Formula & Space group & System & Functional & Result \\
\hline
PtNi2 & - & (010) film, about 11 Å thick, with Fe for the outermost Ni & LDA & density of states within about 0.2 eV of the Fermi energy 1.383 states/eV per atom; spin polarisation near the Fermi level -56.44 %; maximum spin magnetic moment on a single atom 3.063 μ_B \\
K2NiF4-type barium orthostannate & - & $\mathrm{Au_{Sn}}$ defect, 1 in 5 & r²SCAN & unit-cell edge length a 4.180 Å; c-axis lattice parameter 13.21 Å; average distance from the impurity site to the 6 nearest atoms 2.104 Å; relative change in mean atomic volume 0.227 % \\
sodium hexachloropalladate(IV) (Na$_2$PdCl$_6$) & - & sheet & r²SCAN & unit-cell edge length a 6.710 Å; height difference Δz between the highest and lowest atoms 2.705 Å \\
Ta5Al3 & Cmmm & W substituting for Ta (site 1 of 3), 1 in 20 & mBEEF & density of states within about 0.4 eV of the Fermi energy 0.573 states/eV per atom \\
tetragonal intermetallic Mn$_3$FePt$_2$Al$_6$ & I4mm & - & PBEsol & average volume per atom 12.7 Å³ per atom \\
AuCu2Zn & P4/mmm & neutral Cu-on-Zn antisite, 32-atom cell & r2SCAN+SOC & density of states within about 0.4 eV of the Fermi energy 0.291 states/eV per atom \\
monoclinic Lu$_3$LaTe$_2$SeS & Pm & - & PET-OMAD-S (machine-learned potential) & average volume per atom 24.9 Å³ per atom \\
cubic intermetallic ScPdNi$_4$ & F$\bar{4}$3m & - & r²SCAN & density of states within about 0.4 eV of the Fermi energy 1.167 states/eV per atom \\